DFT results

SevenNet-l3i5 (machine-learned potential) gives Sc2Ni2Si in Immm a lowest optical phonon at the zone centre (negative if imaginary) of 128.3 cm⁻¹.
MACE-MPA-0 (machine-learned potential) gives Cs3Au2I in No. 71 a volume of 52.9 Å³/atom.
DFT (LDA) predicts that ZnSiN2 in R3m has a computed band gap of 0.92 eV.
DFT-r2SCAN predicts that RbBaHgBi in No. 216 has a computed band gap of 0.94 eV.
DFT-PBEsol predicts that MgYAlGe2 in P3m1 has a volume of 21.3 Å³/atom.
PET-OMAD-S (machine-learned potential) predicts that HfNi5 in Cmmm (+3% biaxial strain in the (100) plane) has an energy relative to the unstrained cell of 15.03 meV/atom and a mean in-plane stress, positive in tension of 6.445 GPa.
PBEsol+D3 gives Na2LiH3I2ClBr3 in No. 1 (remark: doubtful) a hole mass (harmonic mean over directions) of 0.682 m_e.
DFT-PBEsol gives RbKHgTe in No. 216 an elastic constant C44 of 12.30 GPa, a Poisson's ratio (Hill average) of 0.257, a longitudinal speed of sound in a polycrystal of 2.369 km/s, a transverse speed of sound in a polycrystal of 1.355 km/s and an elastic Debye temperature of 135.8 K.
PET-OMAD-S (machine-learned potential) gives CdHg2Mg2Te5 in No. 160 a formation energy of -0.46 eV/atom.
DFT-HSE06 gives ScAu5 in No. 123 a density of states within about 0.2 eV of the Fermi level of 0.331 states/eV per atom.
HSE03+SOC predicts that NbRuNiAl in No. 119 has a lowest optical phonon at the zone centre (negative if imaginary) of 154.6 cm⁻¹.
DFT (LDA) gives SrHgSi in No. 194 (+0.8% [0001] uniaxial strain) a computed band gap of 0.00 eV.
DFT-PBEsol predicts that BaCa2Zn3O3S3 in R3 has a static dielectric constant of 11.5.
DFT-r2SCAN gives RbKTl2S2 in No. 6 a density of 4.971 g/cm³, a mean distance to the nearest neighbour of 2.943 Å, a mean distance from Rb to its 3 nearest neighbours of 3.193 Å and a mean distance from K to its 3 nearest neighbours of 3.072 Å.
HSE12s predicts that NaMgAsO4 in No. 82 has a computed smallest direct gap of 6.329 eV.
r2SCAN+rVV10 gives Ca3GaO in Pm-3m a density of states within about 0.2 eV of the Fermi level of 0.673 states/eV per atom.